Computed values

Ca2CdSb2 [Cmc2_1] was studied in HSE, where its calculated band gap equals 0.96 eV. K2Hg3Sn2S8 [Aea2] was studied in r2SCAN+rVV10, where its energy of formation equals -0.66 eV/atom. Pu2RuHg [P4/mmm] was studied in GGA-PBE, where its calculated band gap equals 0.00 eV. Within r²SCAN, Ba3CdNb2O9 [P-3m1] is found to have an electronic permittivity by r2SCAN of 4.62. MgMn4Ni4Pt [R-3m] was studied in r²SCAN, where its net moment equals 1.94 μB/atom. LiNiInF6 [P321] was studied in r2SCAN+U (remark: the magnetic order is undecided), where its largest atomic moment equals 1.75 μB, its magnetisation equals 0.07 T and its lead of parallel spins over the best other order equals 0.0 meV per magnetic atom. Within r2SCAN+U, ZnMn4Fe2O7 [C2] is found to have a largest atomic moment of 4.21 μB, a magnetisation of 0.00 T and a lead of parallel spins over the best other order of -46 meV per magnetic atom. Li2NbSe2Br [P63/mmc] was studied in HSE06+D3, where its energy of formation equals -1.40 eV/atom.